| crystal | case | method | remark | result |
|---|---|---|---|---|
| gas-phase abstraction Ni(EtCp)2 + CH3 → Ni(cyclo[C(CH2CH2)CHCHCHCH])(EtCp) + CH4 | - | PW6B95-D3(BJ)//ωB97X-D3(BJ) | the same calculation in ωB97M-V missed its lab check on activation energies; spin-contaminated | 298 K activation enthalpy for the doublet channel measured from the separated-reactant asymptote 43.6 kJ/mol |
| homogeneous gas-phase silylation step CoCl₂ + Si₂H₆ → Co(SiH₃)Cl + SiH₃Cl | - | ωB97M-V//ωB97X-D3(BJ) | not checked against measurements | enthalpy of activation at 298 K relative to the separated reactants on the quartet path 79.3 kJ/mol |
| gas-phase ligand-exchange reaction SiHCl₃ + Ga(CH₃)₃ → SiCl₃CH₃ + GaH(CH₃)₂ | - | PW6B95-D3(BJ)//ωB97X-D3(BJ) | not checked against measurements | singlet TS enthalpy relative to isolated reactants (T = 298 K) 85.5 kJ/mol |
| oxidative addition RuCl₄(g) + H₂O(g) → RuH(OH)Cl₄(g) | - | PW6B95-D3(BJ)//ωB97X-D3(BJ) | the same calculation in ωB97M-V missed its lab check on activation energies; the saddle lies below the product; a ground state's spin is unsure; spin-contaminated | enthalpy barrier at 298 K with respect to the free reactants on the triplet potential energy surface 248.8 kJ/mol |
| the gas-phase protolysis SiHCl3 + (CH3)3CNH2 → SiHCl2NHC(CH3)3 + HCl | - | ωB97M-V//ωB97X-D3(BJ) | this method missed its lab check on activation energies | singlet TS enthalpy relative to isolated reactants (T = 298 K) 26.7 kJ/mol |
| the gas-phase abstraction TiCpCl3 + GeH3 → TiCpCl2 + GeH3Cl | - | r²SCAN-D4//ωB97X-D3(BJ) | the same calculation in ωB97M-V missed its lab check on activation energies | 298 K activation enthalpy for the doublet channel measured from the separated-reactant asymptote -9.2 kJ/mol |
| gas-phase reaction SiCl(CH₃)₃ + CH₃SH → SiCl(CH₃)₂(SCH₃) + CH₄ | - | ωB97M-V//ωB97X-D3(BJ) | this method missed its lab check on activation energies | singlet TS enthalpy relative to isolated reactants (T = 298 K) 213.5 kJ/mol |
| gas-phase reaction TiI₄ + CH₃CH₂OH → Ti(CH₃CH₂O)I₃ + HI | - | PBE0-D3(BJ)//ωB97X-D3(BJ) | the same calculation in ωB97M-V missed its lab check on activation energies | singlet TS enthalpy relative to isolated reactants (T = 298 K) 10.0 kJ/mol |
| the gas-phase reaction MoO2(acac)2 + C6H5OH → MoO(OC6H5)(acac)2(OH) | second reactant: a molecular model of a phenolic hydroxyl; surface modeled: an oxidised carbon mask, or a resist; acac: acetylacetonate | ωB97M-V//ωB97X-D3(BJ) | not checked against measurements | singlet TS enthalpy relative to isolated reactants (T = 298 K) 88.0 kJ/mol |
| abstraction reaction SiCl(CH₃)₃ + CF₃ → SiCl(CH₂)(CH₃)₂ + CHF₃ in the gas phase | - | r²SCAN-D4//ωB97X-D3(BJ) | the same calculation in ωB97M-V missed its lab check on activation energies | 298 K activation enthalpy for the doublet channel measured from the separated-reactant asymptote 22.5 kJ/mol |
| gas-phase ligand exchange AlH(CH3)2 + Si(CH3)3(N(CH3)2) → AlH(N(CH3)2)(CH3) + Si(CH3)4 | - | r²SCAN-D4//ωB97X-D3(BJ) | not checked against measurements | singlet TS enthalpy relative to isolated reactants (T = 298 K) 50.3 kJ/mol |
| gas-phase oxygen transfer Ru(CH3)Cp(CO) + N2O → RuO(CH3)Cp(CO) + N2 | - | PW6B95-D3(BJ)//ωB97X-D3(BJ) | the same calculation in ωB97M-V missed its lab check on activation energies; spin-contaminated; a far lower saddle may exist | singlet TS enthalpy relative to isolated reactants (T = 298 K) 52.4 kJ/mol |
| homogeneous gas-phase silylation step ZrCl₄ + Si₂Cl₆ → Zr(SiCl₃)Cl₃ + SiCl₄ | - | ωB97M-V//ωB97X-D3(BJ) | not checked against measurements | singlet TS enthalpy relative to isolated reactants (T = 298 K) 172.1 kJ/mol |
| gas-phase reaction MoH2Cp2 + SiH(NH2)3 → MoH3Cp + Si(NH2)3(cyclo[CHCHCHCHCH]) | second reactant: a molecular model of a hydride on nitride; surface modeled: silicon nitride | ωB97M-V//ωB97X-D3(BJ) | not checked against measurements; the saddle lies below the separated products; another of the model's groups binds in the highest saddle, which may lie too low | singlet TS enthalpy relative to isolated reactants (T = 298 K) 209.7 kJ/mol |
| gas-phase reaction RuOF₄ + H₂O₂ → RuO(OOH)F₃ + HF | - | PW6B95-D3(BJ)//ωB97X-D3(BJ) | the same calculation in ωB97M-V missed its lab check on activation energies | singlet TS enthalpy relative to isolated reactants (T = 298 K) 1.6 kJ/mol |
| the gas-phase ligand exchange TiH(CH3)Cl2 + SiH4 → TiH2(CH3)Cl + SiH3Cl | - | CCSD(T)//ωB97X-D3(BJ) | not checked against measurements; the saddle lies below the separated products; its basis overbinds saddles with such heavy atoms, so the barrier is probably too low | singlet TS enthalpy relative to isolated reactants (T = 298 K) 104.0 kJ/mol |
| gas-phase ligand-exchange reaction HfH₂(CH₃O)₂ + SiH₄ → HfH₃(CH₃O) + SiH₃OCH₃ | - | r²SCAN-D4//ωB97X-D3(BJ) | not checked against measurements; the saddle lies below the separated products | singlet TS enthalpy relative to isolated reactants (T = 298 K) 51.8 kJ/mol |
| abstraction reaction Hf(CH₃O)₄ + CH₃ → Hf(CH₃O)₃(HCHO) + CH₄ in the gas phase | - | PW6B95-D3(BJ)//ωB97X-D3(BJ) | the same calculation in ωB97M-V missed its lab check on activation energies | 298 K activation enthalpy for the doublet channel measured from the separated-reactant asymptote 28.8 kJ/mol |
| gas-phase reaction Rh(C₂H₄)₂(acac) + Si₂H₆ → Rh(C₂H₄)₂(SiH₃)₂(acac) | acac: acetylacetonate | r²SCAN-D4//ωB97X-D3(BJ) | the same calculation in ωB97M-V missed its lab check on activation energies | singlet TS enthalpy relative to isolated reactants (T = 298 K) 48.3 kJ/mol |
| homogeneous gas-phase silylation step RhCl₃ + SiHCl₃ → Rh(SiCl₃)Cl₂ + HCl | - | r²SCAN-D4//ωB97X-D3(BJ) | not checked against measurements; the saddle lies below the separated products; a ground state's spin is unsure | singlet TS enthalpy relative to isolated reactants (T = 298 K) -78.5 kJ/mol |
| the gas-phase oxidative addition RhCl3 + H2S → RhH(SH)Cl3 | - | PW6B95-D3(BJ)//ωB97X-D3(BJ) | the same calculation in ωB97M-V missed its lab check on activation energies; a ground state's spin is unsure | enthalpy barrier at 298 K with respect to the free reactants on the triplet potential energy surface 2.9 kJ/mol |
| gas-phase reaction SiF₄ + (CH₃)₃CNH₂ → SiF₃NHC(CH₃)₃ + HF | - | ωB97M-V//ωB97X-D3(BJ) | this method missed its lab check on activation energies | singlet TS enthalpy relative to isolated reactants (T = 298 K) 85.8 kJ/mol |
| the gas-phase protolysis Al(CH3CH(CH3)O)(CH3)F + HF → Al(CH3CH(CH3)O)F2 + CH4 | - | CCSD(T)//ωB97X-D3(BJ) | the same calculation in ωB97M-V missed its lab check on activation energies | singlet TS enthalpy relative to isolated reactants (T = 298 K) -13.3 kJ/mol |
| abstraction reaction TiF₄ + GeH₃ → TiF₃ + GeH₃F in the gas phase | - | PBE0-D3(BJ)//ωB97X-D3(BJ) | the same calculation in ωB97M-V missed its lab check on activation energies | 298 K activation enthalpy for the doublet channel measured from the separated-reactant asymptote 34.2 kJ/mol |